Computed values

Calculations on Re(Mo) in AlMo2TiC2 (space group P6_3/mmc) (1/16 substitution) with SOGGA yield a density of states within about 0.4 eV of the Fermi level of 0.445 states/eV per atom.
With revTPSS, we obtain for Si substituting for Pb (2-fold site) in AuPb3 (space group I-42m) (8.33% Si) a density of states within about 0.4 eV of the Fermi level of 0.462 states/eV per atom.
With HSE12s, we obtain for P substituting for Te in Sc2SbTe (space group P4/mmm) (1 in 8) a density of states within about 0.4 eV of the Fermi level of 0.342 states/eV per atom.
With PBEsol, we obtain for Mn substituting for Cu in TiCu2Al (space group P63/mmc) (1 in 16) (remark: doubtful: the average over energy may be far from the value at the Fermi level itself, and can even change the other way) a density of states within about 0.4 eV of the Fermi level of 0.537 states/eV per atom.
Calculations on AgCo4Hf (space group F-43m) with r2SCAN+rVV10 yield a density of states within about 0.4 eV of the Fermi level of 0.924 states/eV per atom, a spin polarisation near the Fermi level of -56.18 % and a largest spin moment on one atom of 1.742 μB.
With HSEsol, we obtain for C(N) in TiHfN (space group P3m1) (1/9 substitution) a density of states within about 0.4 eV of the Fermi level of 0.530 states/eV per atom.
With r2SCAN, we obtain for Ni2Fe (space group P-62m) a density of states within about 0.4 eV of the Fermi level of 0.795 states/eV per atom, a spin polarisation near the Fermi level of -66.17 % and a largest spin moment on one atom of 3.023 μB.
Calculations on neutral Li(i) in Bi4Ba3Li4 (space group C2/m) (supercell size: 33 atoms) with PBEsol yield a density of states within about 0.4 eV of the Fermi level of 0.138 states/eV per atom.
Calculations on As(Bi) in BiCoLa3 (space group I4/mcm) (1/6 substitution) with HSEsol yield a density of states within about 0.4 eV of the Fermi level of 0.513 states/eV per atom.
Calculations on Zr2NbMoS8 (space group Imm2) with HSE06 yield a density of states within about 0.4 eV of the Fermi level of 0.158 states/eV per atom.
With HSEsol+SOC, we obtain for neutral Mo(i) in VMo2WSe8 (space group Pmm2) (supercell size: 24 atoms) (remark: doubtful: the cells may differ in a second way, such as a distortion that only some of them made, so their differences needn't come from the stated change) a density of states within about 0.4 eV of the Fermi level of 0.093 states/eV per atom.
Calculations on P(N) (next to 2 Fe) in FeCa2N2 (space group C2/m) (1/12 substitution) with r2SCAN+rVV10 (remark: not the ground state; doubtful: the run may have ended in a false, metastable or unconverged electronic or spin state) yield a density of states within about 0.4 eV of the Fermi level of 0.305 states/eV per atom, a spin polarisation near the Fermi level of -13.38 %, a net spin moment of the cell of 15.81 μB and a largest spin moment on one atom of 2.225 μB.
Calculations on Co substituting for Pd in PdTeI (space group P42/mmc) (1 in 8) with r2SCAN yield a density of states within about 0.4 eV of the Fermi level of 0.258 states/eV per atom.
Calculations on Ga(Si) (site 1 of 2) in AgLaCaSi3 (space group Fmmm) (1/12 substitution) with BEEF-vdW yield a density of states within about 0.4 eV of the Fermi level of 0.379 states/eV per atom.
Calculations on antiperovskite ZnNi3C with LDA yield a density of states within about 0.4 eV of the Fermi level of 0.705 states/eV per atom.
With rVV10, we obtain for neutral V(Sb) in SbN2Te2 (space group P-1) (supercell size: 35 atoms) a density of states within about 0.4 eV of the Fermi level of 0.294 states/eV per atom.
Calculations on Bi(Hf) (next to 6 Te) in ZrHf2SeTe5 (space group P3m1) (1/8 substitution) with rVV10 yield a density of states within about 0.4 eV of the Fermi level of 0.292 states/eV per atom.
With HSE06, we obtain for In4Mg9 (space group I4/m) a density of states within about 0.4 eV of the Fermi level of 0.332 states/eV per atom.
With LDA, we obtain for In(Mg) in Ni2LaMgAs2 (space group C2/m) (1/4 substitution) a density of states within about 0.4 eV of the Fermi level of 0.467 states/eV per atom.
Calculations on CuRhZrMg (space group F-43m) with r2SCAN yield a density of states within about 0.4 eV of the Fermi level of 0.667 states/eV per atom.
With r2SCAN, we obtain for Ti(Ta) (site 1 of 2) in Nb3Ta4C7 (space group R-3m) (25% Ti-doped) a density of states within about 0.4 eV of the Fermi level of 0.320 states/eV per atom.
With r2SCAN, we obtain for Ga(Si) in AlCo2Si (space group Fm-3m) (1/8 substitution) a density of states within about 0.4 eV of the Fermi level of 0.306 states/eV per atom, a spin polarisation near the Fermi level of 51.71 %, a net spin moment of the cell of 9.293 μB and a largest spin moment on one atom of 0.715 μB.
Calculations on neutral H(i) in Ag2TeS (space group Cmc2_1) (supercell size: 32 atoms) with HSE06 yield a density of states within about 0.4 eV of the Fermi level of 0.145 states/eV per atom.
Calculations on Ni3Ca2P4 (space group P-4m2) with OFR2 yield a density of states within about 0.4 eV of the Fermi level of 0.505 states/eV per atom.
Calculations on Ni(Sn) in Co2Si-type SnPd2 (1/8 substitution) with PBEsol yield a density of states within about 0.4 eV of the Fermi level of 0.513 states/eV per atom.
With r2SCAN+SOC, we obtain for Au substituting for Mg (8-fold site) in Mg5Zn3 (space group P63/mcm) (1 in 20) a density of states within about 0.4 eV of the Fermi level of 0.308 states/eV per atom.
With r2SCAN, we obtain for WMoSn (space group I4/mmm) a density of states within about 0.4 eV of the Fermi level of 0.350 states/eV per atom.
With mBEEF, we obtain for PtIrEu (space group Imma) a density of states within about 0.4 eV of the Fermi level of 2.251 states/eV per atom, a spin polarisation near the Fermi level of 80.39 % and a largest spin moment on one atom of 6.632 μB.
Calculations on Nb2ZrK3O9 (space group P-3m1) with HISS yield a density of states within about 0.4 eV of the Fermi level of 0.335 states/eV per atom.
With PBEsol, we obtain for neutral V(Ca) in Rh2Ca (space group Fd-3m) (supercell size: 24 atoms) (remark: doubtful: the average over energy may be far from the value at the Fermi level itself, and can even change the other way) a density of states within about 0.4 eV of the Fermi level of 1.252 states/eV per atom.
With rev-vdW-DF2, we obtain for Y2Co3Ge (space group R-3m) a density of states within about 0.4 eV of the Fermi level of 1.109 states/eV per atom.
With HSEsol, we obtain for a neutral Au vacancy in SrAuSbSe3 (space group P21/m) (24-atom cell) a density of states within about 0.4 eV of the Fermi level of 0.076 states/eV per atom.